Within r2SCAN+rVV10, Pna21 ZnCl2(010) on Pm-3m BaSnO3(110) is found to have a work of separation of 1.14 J/m², a shortest distance across of 1.87 Å and an interface dipole of 1.01 eV.
Within r2SCAN+rVV10, P4/nmm NaMgAs(001) on P4/nmm LaOCl(001) is found to have a work of separation of 0.231 J/m², a shortest distance across of 2.85 Å and an interface dipole of -0.120 eV.
Within r2SCAN+rVV10, a film of CdTe (110) on ScAuSn (110) is found to have a work of separation of 1.52 J/m², a shortest distance across of 2.75 Å and an interface dipole of -0.209 eV.
Within r2SCAN+rVV10, a film of WS2 (0001) on Cu2CdGeTe4 (103) is found to have a work of separation of 0.239 J/m², a shortest distance across of 2.32 Å and an interface dipole of -0.281 eV.
Within r2SCAN+rVV10, a film of K2HgO2 (001) on K3AuO (100), lattice match 2 is found to have a work of separation of 0.240 J/m², a shortest distance across of 2.62 Å and an interface dipole of -0.836 eV.
Within r2SCAN+rVV10, a film of tetragonal BaTiO3 (210) on AgInTe2 (110), lattice match 2 is found to have a work of separation of 0.766 J/m², a shortest distance across of 2.09 Å and an interface dipole of -1.32 eV.
a film of ScPdSb (110) on RbLaSe2 (10-14) was studied in r2SCAN+rVV10, where its work of separation equals 0.795 J/m², its shortest distance across equals 2.68 Å and its interface dipole equals 1.03 eV.
a film of tetragonal PbTiO3 (100) on Cu2S (101) was studied in r2SCAN+rVV10, where its work of separation equals 0.626 J/m², its shortest distance across equals 1.95 Å and its interface dipole equals -1.03 eV.